## Rb$_2$BrCl$_4$ in P2$_1$/m, no. 11
r²SCAN+rVV10 results
ΔH$_f$: -1.35 eV/atom

## Y$_3$Zn$_2$Ga$_9$ in Immm, no. 71
r²SCAN results
interband contribution to ε$_2$ at 3 eV: 21
interband contribution to ε$_2$ at 5 eV: 7.1

## B8 Cu1 Ho2 O16 in Pbam
r²SCAN+U results
μ_Cu (excl. 4f moments): 0.74 Bohr magnetons

## C$_8$H$_{11}$NO$_2$S in P$\bar{1}$, no. 2
r²SCAN+rVV10 results
energy separation ΔE to the next valence band: 0.14 eV